Computed values

Compound; Symmetry; System; Theory; Remark; Result
4H-SiC; P63mc; vanadium (V, which isn't a vacancy) on Si's site next to a vacancy of C, 4H polytype, charge +2, spin 1/2, on the hexagonal site of C and the quasi-cubic site of Si, about Cs symmetry, nucleus: Si with 3 C at 1.84 to 1.86 Å, 2.94 Å from the atom with the most spin; r²SCAN on HSE06 geometries; -; net spin on the atom (in its Voronoi cell) 0.007 electrons
monoclinic hafnium(IV) oxide; #14; titanium–zirconium defect pair (TiHf–ZrHf), charge -1, spin 1/2, about C1 symmetry, nucleus: Hf with 7 O at 2.07 to 2.26 Å, 3.41 Å from the atom with the most spin; HSE06; -; "net spin on the atom (in its Voronoi cell) 0.002 electrons; net d spin on the atom (in its PAW sphere) 0.002 electrons"
diamond cubic Si; Fd-3m; Au on Si's site next to Sb on Si's site, charge +1, spin 1/2, about Cs symmetry, nucleus: Si with 4 Si at 2.34 to 2.36 Å, 3.75 Å from the atom with the most spin; HSE06; the ground state is unsure; "net spin on the atom (in its Voronoi cell) 0.027 electrons; net s spin on the atom (in its PAW sphere) 0.002 electrons; net p spin on the atom (in its PAW sphere) 0.012 electrons; net d spin on the atom (in its PAW sphere) 0.001 electrons"